Computed values

Formula, Symmetry, Case, Method, Remark, Result
zinc-blende CdS, F-43m, interstitial Si, DD-RSH-CAM, the guest may have taken a host atom's site, nearest-neighbor Si-S distance (charge state +4) 2.15 Å; nearest-neighbor Si-S distance (charge state +2) 2.19 Å
W-site Si in free-standing 2H-WS2 single layer, -, -, HSE06, "such sites, shapes and spins missed their lab check", "Si–S bond length to the nearest neighbor (q = -1) 2.22 Å; Si Bader charge, charge state -1 2.41 e; net magnetic moment from spin at q = -2 0.0 μB; Si–S bond length to the nearest neighbor (q = -2) 2.31 Å; Si Bader charge, charge state -2 2.44 e"